1. Cs3Sb2I9 in P-3m1, (10-10) surface: r2SCAN γ_surf 0.09 J/m2
2. BaSe₂S(131) surface in No. 35: r²SCAN+rVV10 γ_surf 0.57 J/m2
3. perovskite CeTaN₃(100) surface in No. 62: r2SCAN γ_surf 1.37 J/m2
4. BeB₂C₂(100) surface in No. 58: r2SCAN (remark: perhaps lowered by a distortion) γ_surf 0.55 J/m2
5. Ti3CrCo4Si4 in Pm, (10-1) surface: PBEsol γ_surf 2.49 J/m2
6. Fe4Rh3Pd in P4/mmm, (103) surface: r2SCAN γ_surf 2.04 J/m2
7. WRe2C2 in P63/mmc, (10-10) surface: r2SCAN γ_surf 3.75 J/m2
8. Sr2Ca2MnTiGe2O12 in P1, (01-1) surface: r2SCAN γ_surf 1.35 J/m2
9. Li6Mn2ON2S in R3m, (10-11) surface: r2SCAN (remark: may be polar) γ_surf 0.67 J/m2
10. La₈Ir₅Cu(100) surface in No. 82: r2SCAN γ_surf 0.91 J/m2
11. MnFeSn(101) surface in No. 62: r2SCAN γ_surf 0.86 J/m2
12. Si₂O₃Se(110) surface in No. 46: r2SCAN γ_surf 1.13 J/m2
13. MoMn2Co3B3 in Pmma, (201) surface: r2SCAN γ_surf 2.97 J/m2
14. Mn₃FeIr₂(112) surface in No. 74: r2SCAN γ_surf 2.40 J/m2
15. LiTh₃SbO₅(103) surface in No. 129: r2SCAN γ_surf 1.01 J/m2
16. Cu₃ZnTe₄(114) surface in No. 121: r²SCAN+rVV10 γ_surf 0.47 J/m2
17. Zr₆MnTe₂(112̄0) surface in No. 189: r2SCAN γ_surf 1.28 J/m2
18. alpha-Rh₂As(331) surface: r2SCAN γ_surf 1.70 J/m2
19. Sr2Ca2NiMnNb2O12 in Cc, (001) surface: r2SCAN (remark: may be polar) γ_surf 1.28 J/m2
20. Zn5Cr2N7 in Cc, (201) surface: r2SCAN γ_surf 1.20 J/m2
21. LiHgO in I4/mmm, (101) surface: r2SCAN γ_surf 0.28 J/m2
22. MgBeB₄C₄(201) surface in No. 8: r2SCAN (remark: may be polar) γ_surf 2.22 J/m2
23. NiPdCl4 in P2/m, (10-2) surface: r²SCAN+U γ_surf 0.13 J/m2
24. Ni₈Pd(110) surface in No. 139: r2SCAN γ_surf 2.26 J/m2